First-principles data

PET-OMat-S (machine-learned potential) gives NiAuPb2 in P-3m1, No. 164 a G_VRH of 20.81 GPa, a VRH-averaged elastic modulus E of 56.56 GPa, an elastic constant C11 of 85.77 GPa, an elastic constant C12 of 50.46 GPa, an elastic constant C13 of 53.76 GPa and an elastic constant C33 of 125.5 GPa.

rVV10 gives Y2GeBrCl in C2/m a G_VRH of 16.42 GPa, a VRH-averaged elastic modulus E of 41.78 GPa, a highest Γ-point phonon frequency of the simulation cell of 223.6 cm^-1, an alloy formation enthalpy from the P-3m1 parent compounds Y2GeCl2 and Y2GeBr2 of 1.219 meV atom⁻¹ and a VRH Poisson's ratio of 0.273.

DFT-PBEsol predicts that In3PSb2 in P3m1, No. 156 has a G_VRH of 22.64 GPa, a VRH-averaged elastic modulus E of 58.68 GPa, an elastic constant C11 of 79.84 GPa, an elastic constant C12 of 34.08 GPa, an elastic constant C13 of 26.85 GPa and an elastic constant C33 of 96.47 GPa.

GFN1-xTB (tight binding) gives Ga5P4As in I-4m2, No. 119 a G_VRH of 36.96 GPa, a VRH-averaged elastic modulus E of 93.58 GPa, an elastic constant C11 of 122.3 GPa, an elastic constant C12 of 28.61 GPa, an elastic constant C13 of 49.12 GPa and an elastic constant C33 of 101.3 GPa.